First-principles data

Calculations on Li3Al2GaS6 in Cm, No. 8 with r2SCAN yield a bulk modulus of 64 GPa.
With PBEsol, we obtain for GaAl4AsSb4 in Imm2, No. 44 a bulk modulus of 56 GPa.
With PET-OMat-S (machine-learned potential), we obtain for Mn4Rh4Co3IrSi4 in P-43m, No. 215 a bulk modulus of 205 GPa.
With PBEsol, we obtain for Ti2TaW2Mo4 in C2/m a bulk modulus of 234 GPa.
With SevenNet-0 (machine-learned potential), we obtain for YZn2Ga2 in P4/nmm, No. 129 a bulk modulus of 74 GPa.
With MACE-MPA-0+D3(BJ) (machine-learned potential), we obtain for BiInSb2Se6 in Cm, No. 8 a bulk modulus of 37 GPa.
Calculations on Pu4Se3S in Pm-3m, No. 221 with r2SCAN yield a bulk modulus of 63 GPa.
With PET-OMat-S (machine-learned potential), we obtain for Sc4TiN4 in I4/m, No. 87 a bulk modulus of 163 GPa.